At the r2SCAN molecular dynamics level, one impact of a neutral 25 eV Ar atom on amorphous SiO2 with 4.1 Si-CH3 per nm² (incident along the normal, aimed at a point 0.1 Å from the highest Si atom, on a line that passes 1.28 Å from H 1.7 Å above the top and 1.40 Å from C 0.8 Å above the top, slab at 0 K, depths below the host's highest atom, negative above it) (remark: the total energy wasn't well conserved; one trajectory, not a mean; a learned potential made the glass) shows an E_kin,slab(t = 37.2 fs) of 7.96 eV, an E_kin,slab(t = 54.2 fs) of 10.88 eV, an E_kin,slab(t = 70.6 fs) of 10.37 eV, an E_kin,slab(t = 85.6 fs) of 9.91 eV, an E_kin,slab(t = 116 fs) of 8.99 eV and an E_kin,slab(t = 130.8 fs) of 10.74 eV.